Calculated properties

PBE0-D3(BJ)//ωB97X-D3(BJ) gives the gas-phase ion-pair formation e⁻ + SnMe3(NCO) → SnMe2(NCO)⁺ + CH3⁻ + e⁻ (remark: not checked against measurements) a 0 K thermochemical limit for the reaction of 9.88 eV.